crystal	method	remark	result
Zr_Mo–H_ad complex in free-standing monolayer 2H-MoS2	dielectric-dependent range-separated hybrid r2SCAN	-	favoured charge state q for E_F in the middle of the gap -1 e; maximum stable charge state 1 e; q_min (stable charge states) -1 e
Se-substitutional B in freestanding ML 2H-WSe2	rev-vdW-DF2	-	favoured charge state q for E_F in the middle of the gap -1 e
W-substitutional Mo in freestanding ML 2H-WS2	HSE06	-	favoured charge state q for E_F in the middle of the gap 0.00 e; only thermodynamically stable charge state 0.00 e
Na_B defect in a freestanding h-BN monolayer	HSE06	-	favoured charge state q for E_F in the middle of the gap 0.00 e; maximum stable charge state 0.00 e; q_min (stable charge states) -2 e
an adatom of Sb on free-standing monolayer 2H-MoTe2	r2SCAN+rVV10	-	favoured charge state q for E_F in the middle of the gap 0.00 e
vacancy of Sn beside a vacancy of S in free-standing monolayer 1T-SnS2	HSE06	a further charge may be stable; a charge is only barely stable	favoured charge state q for E_F in the middle of the gap 0.00 e; maximum stable charge state 2 e; q_min (stable charge states) -2 e
Nb on Pt's site in free-standing monolayer 1T-PtSe2	HSE06	a charge is only barely stable	favoured charge state q for E_F in the middle of the gap 0.00 e; maximum stable charge state 1 e; q_min (stable charge states) -1 e
single Al atom adsorbed on free-standing pentagonal PdSe2 monolayer	dielectric-dependent range-separated hybrid r2SCAN	-	favoured charge state q for E_F in the middle of the gap 0.00 e; maximum stable charge state 1 e; q_min (stable charge states) -1 e
Mo_Se/V_Se complex (vacancy on the opposite side of the layer) in free-standing monolayer 2H-MoSe2	rev-vdW-DF2	-	favoured charge state q for E_F in the middle of the gap 0.00 e
Pt_S in free-standing monolayer 1T-PtS2	HSE06	-	favoured charge state q for E_F in the middle of the gap 0.00 e; only thermodynamically stable charge state 0.00 e
Sn on In's site beside a vacancy of Se in free-standing monolayer InSe	r2SCAN+rVV10	-	favoured charge state q for E_F in the middle of the gap 0.00 e
Br on S's site in free-standing monolayer 1T-HfS2	rev-vdW-DF2	-	favoured charge state q for E_F in the middle of the gap 1 e